Calculated properties

GGA-PBEsol run on rhombohedral Al₄BNAs₄ (R3m) finished: calculated band gap = 0.00 eV
SCAN run on tetragonal HfRuCuSi₂ (I-4m2) finished: calculated band gap = 0.00 eV